Calculated properties

B1 Hf1 Si1 Zr1 (P4/mmm)
functional: MACE-MPA-0 (machine-learned potential)
lowest q = 0 optical phonon frequency ν_opt (minus sign if imaginary): 91.85 cm^-1

calcium magnesium nitride (CaMg₂N₂) (P3̄m1)
functional: CHGNet 0.3.0+D3(BJ) (machine-learned potential)
lowest q = 0 optical phonon frequency ν_opt (minus sign if imaginary): 113.2 cm^-1